First-principles data

Formula & Space group & Functional & Result \\
\hline
cubic Cu2 Lu1 Mg1 & Fm-3m & WC & DOS near E_F (about ±0.2 eV) 0.679 states/eV per atom; avg. Fermi velocity v_F 5.370 10⁵ m/s \\
orthorhombic Ag1 In1 S1 Te1 & I212121 & HSE06 hybrid DFT & calculated lowest direct band-gap energy E_dir 1.158 eV \\